Computed values

At the PBEsol level, scandium orthotantalate (I-4m2, #119) shows an εs of 30.5.

At the PBEsol level, La2Cs2SSe3 (P3m1, #156) (+1.5% biaxial strain in the (0001) plane, other dimensions held) shows an εs of 13.3.

According to r2SCAN, Al3InPAs3 (Pmm2, #25) (-1% uniaxial strain along [010]) has an εs of 11.0.

At the PBEsol level, RhSrKH6 (F-43m, #216) (+2% biaxial strain in the (110) plane) shows an εs of 8.9.

According to r2SCAN, LaGaF6 (R-3) (remark: doubtful: the cell's symmetry or starting geometry may have kept it from a lower structure) has an εs of 6.2.

At the r2SCAN level, AlGaS3 (Cc, #9) (+1.5% uniaxial strain along [001]) shows an εs of 8.6.

According to r2SCAN, Ba2CaO3 (C2/c) has an εs of 22.3.

At the PBEsol level, Zn3BeTe4 (Pm, #6) shows an εs of 10.4.

At the r2SCAN level, SrBa2SO6 (Fm-3m, #225) (at 3 GPa) shows an εs of 14.3.

According to PBEsol, HfAu2Cs2Se3S (P1, #1) (on the lattice of Cs2Ag2HfSe3S) (remark: doubtful) has an εs of 10.6.

At the r2SCAN level, BiRbK2F6 (R3, #146) (+2% biaxial strain in the (11-20) plane) shows an εs of 6.0.

According to r2SCAN, InTlSr2Br5Cl (P1, #1) has an εs of 11.7.